In experiments on ZrO2 (tetragonal, P42/nmc), the mean surface energy is 0.9 J/m² (powder, nanostructure, surface enthalpy, nanocrystalline, area from XRD crystallite size, oxide melt solution calorimetry). The (101) surface of ZrO2 (P42/nmc) (8.8 Å film) was studied in DFT (LDA) (remark: doubtful: it includes the strain energy of another functional's geometry), where its surface energy equals 1.51 J/m².
Within DFT-PBEsol, the (10-10) facet of SrAs (P-62m) (21.4 Å thick layer) is found to have a surface energy of 0.88 J/m².
The (110) facet of beta-AlLi (6.7 Å thick layer) was studied in r²SCAN+D3(BJ), where its surface energy equals 0.99 J/m².
In experiments on Pt (Fm-3m), the mean surface energy is 2.28 J/m² (solid at melting point). The (001) facet of Pt (13.7 Å thick layer) was studied in RPBE (remark: doubtful: it includes the strain energy of another functional's geometry), where its surface energy equals 1.60 J/m².